Simulation summary

At the LAK on r2SCAN geometries level, a Zn atom (bonded to 4 O; 3.91 Å from the defect) at interstitial H (charge -1; as H on metal; nearest metals In at 1.8 Å, Ga at 2.7 Å, Zn at 2.8 Å, Ga at 3.1 Å and In at 3.3 Å) in reduced-density amorphous InGaZnO4 (ρ = 4.75 g cm⁻³) (remark: such values missed their lab check; a learned potential made the glass; usually not the lowest form at this charge) shows a quadrupole coupling C_Q of ⁶⁷Zn of -28.6 MHz.

According to r2SCAN meta-GGA, a Zn atom (bonded to 4 O; 2.35 Å from the defect) at an O vacancy holding one H (charge -1; as H on metal; the missing O was bonded to 4 Zn; nearest metals Zn at 1.6 Å, Zn at 1.8 Å, Zn at 1.9 Å, Zn at 2.1 Å and Zn at 2.9 Å) in non-crystalline Ga-Zn oxide of metal composition Ga:Zn = 1:2 (remark: such values missed their lab check; a learned potential made the glass; it may ionize in a larger cell; metals trap two of the electrons, and in HSE06 such forms are almost never as stable as charge +1) has a quadrupole coupling C_Q of ⁶⁷Zn of 29.5 MHz and a field-gradient asymmetry η of 0.19.

At the r2SCAN meta-GGA level, a Zn atom (bonded to 5 O at 2.03 to 2.15 Å) in amorphous indium gallium zinc oxide with an atomic ratio of In:Ga:Zn = 3:1:1 (quenched sample no. 1, free of defects) (remark: such values missed their lab check; a learned potential made the glass) shows a quadrupole coupling C_Q of ⁶⁷Zn of 18.2 MHz and a field-gradient asymmetry η of 0.17.

At the HSE06 on r2SCAN geometries level, a Zn atom (bonded to 6 O; to 5 O without the defect; 4.00 Å from the defect) at an O vacancy (charge +2; the missing O was bonded to 2 In and 2 Zn; nearest metals Zn at 1.9 Å, In at 2.2 Å, In at 2.3 Å, Zn at 2.6 Å and Ga at 3.2 Å) in amorphous indium gallium zinc oxide with an atomic ratio of In:Ga:Zn = 5:1:6 (remark: such values missed their lab check; a learned potential made the glass) shows a quadrupole coupling C_Q of ⁶⁷Zn of -23.1 MHz.

At the r2SCAN meta-GGA level, a Zn atom (with a share of the trapped electrons; neighbours O at 1.91, 2.02 and 2.07 Å; nearest metal Zn at 2.58 Å; 1.79 Å from the defect) at an O vacancy (charge 0; the missing O was bonded to 1 In and 3 Zn; nearest metals Zn at 1.7 Å, Zn at 1.8 Å, Zn at 2.1 Å, In at 2.2 Å and Zn at 2.9 Å) in non-crystalline In-Zn oxide of metal composition In:Zn = 1:5 (remark: such values missed their lab check; a learned potential made the glass; it may ionize in a larger cell) shows a quadrupole coupling C_Q of ⁶⁷Zn of -16.7 MHz and a field-gradient asymmetry η of 0.68.

At the r2SCAN meta-GGA level, a Zn atom (bonded to 4 O; to 5 O without the defect; 2.59 Å from the defect) at interstitial H (charge -1; as a hydroxyl; nearest metals Zn at 2.4 Å, Zn at 2.6 Å, Zn at 2.6 Å, Ga at 2.7 Å and In at 2.7 Å) in amorphous indium gallium zinc oxide with an atomic ratio of In:Ga:Zn = 1:1:4 (remark: such values missed their lab check; a learned potential made the glass; the structure isn't a minimum in HSE06; it may ionize in a larger cell; metals trap two of the electrons, and in HSE06 such forms are almost never as stable as charge +1) shows a quadrupole coupling C_Q of ⁶⁷Zn of 28.2 MHz and a field-gradient asymmetry η of 0.35.

At the r2SCAN meta-GGA level, a Zn atom (bonded to 4 O; 2.47 Å from the defect) at interstitial H (charge +1; as a hydroxyl; nearest metals Zn at 2.5 Å, Zn at 2.5 Å, In at 2.7 Å, Ga at 2.9 Å and Zn at 3.0 Å) in amorphous indium gallium zinc oxide with an atomic ratio of In:Ga:Zn = 1:3:6 (remark: such values missed their lab check; a learned potential made the glass; the structure isn't a minimum in HSE06; the sign means little, as η is near 1) shows a quadrupole coupling C_Q of ⁶⁷Zn of -26.1 MHz and a field-gradient asymmetry η of 0.97.

According to HSE06 on r2SCAN geometries, a Zn atom (bonded to 4 O; 2.82 Å from the defect) at interstitial H (charge -1; as H on metal; nearest metals Zn at 1.7 Å, In at 1.9 Å, Zn at 2.6 Å, Zn at 2.8 Å and Zn at 3.2 Å) in non-crystalline In-Zn oxide of metal composition In:Zn = 1:3 (remark: such values missed their lab check; a learned potential made the glass; usually not the lowest form at this charge) has a quadrupole coupling C_Q of ⁶⁷Zn of 25.9 MHz.

According to LAK on r2SCAN geometries, a Zn atom (bonded to 4 O; 3.93 Å from the defect) at an O vacancy holding two H (charge +2; as one H on metal and a hydroxyl; the missing O was bonded to 4 In; nearest metals In at 1.9 Å, In at 2.2 Å, In at 2.3 Å, In at 2.3 Å and Zn at 3.5 Å) in non-crystalline In-Zn oxide of metal composition In:Zn = 1:1 (remark: such values missed their lab check; a learned potential made the glass) has a quadrupole coupling C_Q of ⁶⁷Zn of 21.9 MHz.

At the r2SCAN meta-GGA level, a Zn atom (bonded to 5 O at 1.99 to 2.44 Å) in amorphous indium gallium zinc oxide with an atomic ratio of In:Ga:Zn = 2:2:1 (quenched sample no. 6, free of defects) (remark: such values missed their lab check; a learned potential made the glass) shows a quadrupole coupling C_Q of ⁶⁷Zn of -16.5 MHz and a field-gradient asymmetry η of 0.88.

At the r2SCAN meta-GGA level, a Zn atom (bonded to 4 O at 1.98 to 2.04 Å) in amorphous indium gallium zinc oxide with an atomic ratio of In:Ga:Zn = 5:1:3 (quenched sample no. 3, free of defects) (remark: such values missed their lab check; a learned potential made the glass) shows a quadrupole coupling C_Q of ⁶⁷Zn of 24.7 MHz and a field-gradient asymmetry η of 0.50.

According to LAK on r2SCAN geometries, a Zn atom (neighbours O at 1.96, 1.98 and 2.06 Å; H at 1.67 Å; nearest metal In at 2.92 Å; 1.67 Å from the defect) at interstitial H (charge -1; as H on metal; nearest metals Zn at 1.7 Å, In at 1.8 Å, Ga at 2.8 Å, In at 3.2 Å and Zn at 3.2 Å) in amorphous indium gallium zinc oxide with an atomic ratio of In:Ga:Zn = 1:3:2 (remark: such values missed their lab check; a learned potential made the glass; the structure isn't a minimum in HSE06; usually not the lowest form at this charge) has a quadrupole coupling C_Q of ⁶⁷Zn of 20.2 MHz and a field-gradient asymmetry η of 0.31.

At the r2SCAN meta-GGA level, a Zn atom (bonded to 4 O; 3.57 Å from the defect) at an O vacancy holding one H (charge +1; as H on metal; the missing O was bonded to 4 Zn; nearest metals Zn at 1.7 Å, Zn at 2.1 Å, Zn at 2.8 Å, Zn at 3.2 Å and Zn at 3.6 Å) in non-crystalline Ga-Zn oxide of metal composition Ga:Zn = 1:5 (remark: such values missed their lab check; a learned potential made the glass; includes a lasting rearrangement of the glass; the sign means little, as η is near 1) shows a quadrupole coupling C_Q of ⁶⁷Zn of -33.8 MHz and a field-gradient asymmetry η of 0.93.

According to HSE06 on r2SCAN geometries, a Zn atom (bonded to 4 O; 3.79 Å from the defect) at interstitial H (charge +1; as a hydroxyl; nearest metals Zn at 2.6 Å, In at 2.6 Å, In at 2.8 Å, Zn at 2.8 Å and Ga at 3.0 Å) in amorphous indium gallium zinc oxide with an atomic ratio of In:Ga:Zn = 1:1:2 (remark: such values missed their lab check; a learned potential made the glass) has a quadrupole coupling C_Q of ⁶⁷Zn of -10.1 MHz.

According to HSE06 on r2SCAN geometries, a Zn atom (bonded to 4 O at 1.84 to 2.05 Å) in amorphous Ga-Zn oxide (Ga:Zn = 2:1) (defect-free, quenched sample 2) (remark: such values missed their lab check; a learned potential made the glass) has a quadrupole coupling C_Q of ⁶⁷Zn of 31.7 MHz.